First-principles data

formula & symmetry & system & theory & mean nearest-neighbour (NN) spacing [angstrom] & vertical distance between the film's topmost and bottommost nuclei [angstrom] & minimum interatomic distance [angstrom] \\
\hline
(110) zinc blende HgSe surface & F$\bar{4}$3m, cubic & 6.5 Å thin film & r2SCAN & 2.627 & 4.718 & 2.612 \\